{"compound": "O₂_i molecule in a-In-Ga-Zn-O at an In:Ga:Zn atomic ratio of 3:1:1", "system": "site next to a void, relaxing at q = 0 to triplet O₂ with one O–In bond of 2.61 Å and no metal bond on the other O", "method": "r²SCAN", "remark": "a learned potential made the glass; not checked against measurements, and a related check on crystals missed; one site in one model; in a larger cell the conduction band may take its electrons", "effective correlation energy U [eV]": 0.35}